Simulation summary

Formula, Space group, Case, Functional, Remark, Result
"adsorption structure of OH on bare, non-hydroxylated α-MoO3(010)", -, "coverage 0.77 per nm², intact", r²SCAN+rVV10, -, "Bader net charge on the adsorbed molecule or its fragments -0.01 e; E_vac(after adsorption) − E_vac(before adsorption) -0.19 eV; adsorbate magnetic moment, Hirshfeld spin analysis, magnitude 0.95 Bohr magnetons"
gas-phase dissociative ionization e⁻ + Cu(acac)(SMe2) → Cu(acac)⁺ + Me2S + 2 e⁻, -, acac: acetylacetonato, r²SCAN-D4//ωB97X-D3(BJ), not checked against measurements; the double hybrid and the other functionals disagree, thermochemical reaction threshold ΔE(0 K) 8.82 eV
ordered Hf0.5Zr0.5O2, Pc, "V_Zr defect, net spin 1 μB at charge -1 and 0 μB at charge -2", HISS, this method missed its lab check, (−1/−2) double acceptor level above the valence band 2.38 eV; (−1/−2) double acceptor level below the conduction band 4.11 eV
hafnium nitride, Fm-3m, "(100) surface, 15.8 Å slab, relaxed in the 1×1 cell, cut between atomic planes 2.26 Å apart, with Hf and N outermost on both sides, for the outermost N atom", r²SCAN, -, z − z_bulk (z along the outward surface normal) 0.07 Å; in-plane displacement from the bulk position 0.00 Å; QTAIM atomic charge -1.92 e; minimum N-Hf distance 2.269 Å